- Ag12In2Sn in I4/m, no. 87: SCAN+rVV10 (remark: doubtful: it includes the strain energy of another functional's geometry) energy of mixing from Ag4In and Ag4Sn in the I4/m structure -1.057 meV/atom